Computed values

Within GGA-PBEsol, Nb2TiWO8 [Cm] (at 9 GPa) is found to have a volume of 11.9 Å³ per atom.
Within GGA-PBE, ZrCo6Ge6 [P6/mmm] is found to have a formation energy of -0.33 eV per atom.
Within GGA-PBE, Hf2TiNbN4 [Pmn21] (-2% biaxial strain in the (001) plane) is found to have a longest distance from Ti to its first shell of neighbours of 2.251 Å and a strain normal to the (001) plane of 1.171 %.
Within r²SCAN, a freestanding sheet of ordered ReS1.5Se0.5 is found to have a density of states within about 0.2 eV of the Fermi level of 0.285 states/eV per atom and a mean in-plane Young's modulus of the sheet of 93.41 N/m.
Sr2RuO2S2 [Imm2] (+1% biaxial strain in the (001) plane) was studied in SevenNet-l3i5 (machine-learned potential), where its volume equals 18.8 Å³ per atom.
Within MACE-MPA-0 (machine-learned potential), TaNbTe8 [P422] (remark: without LO-TO splitting) is found to have a highest zone-center phonon of 189 cm⁻¹.
Within GGA-PBEsol, SrCaTi2O6 [#99] (+3.6% (001) biaxial strain) is found to have an electron effective mass of 0.58 electron masses.
A freestanding sheet of SnS was studied in LDA, where its electron affinity equals 3.47 eV.
SrCaRu2O6 [#44] (ε = +1.5% along [100], all other strain components zero) was studied in GGA-PBEsol, where its magnetic moment equals 0.37 μB per atom.
Within GGA-PBE, WS3 [P4/nmm] is found to have a density of 3.469 g/cm³, a mean distance to the nearest neighbour of 2.227 Å, a lattice constant a of 6.368 Å, a lattice constant c of 6.611 Å and a mean distance from the S site to its first shell of neighbours of 2.287 Å.
Within MACE-MPA-0 (machine-learned potential), W3TeO12 [#47] (remark: without LO-TO splitting) is found to have a highest zone-center phonon of 954 cm⁻¹.
Within MACE-MPA-0 (machine-learned potential), Sc2ZnO4 [#227] is found to have a bulk modulus of 158 GPa.
Within GGA-PBE, LiMo3S6 [#164] (at a pressure of 3 GPa) is found to have a density of states within about 0.2 eV of the Fermi level of 0.539 states/eV per atom.
Within r²SCAN, HgTe [#216] (constrained to the CdTe lattice) is found to have a calculated band gap of 0.00 eV. Experiment gives unstrained HgTe (zincblende, F-43m) a band gap of 0.0 eV (298 K, zero-gap, direct).
ordered In0.5Sc0.5N [#8] (constrained to the InGaN2 lattice) was studied in GGA-PBEsol, where its electron effective mass equals 0.35 electron masses.
Within PET-OMat-S (machine-learned potential), WMoN2 [P3m1] is found to have a volume of 10.2 Å³ per atom.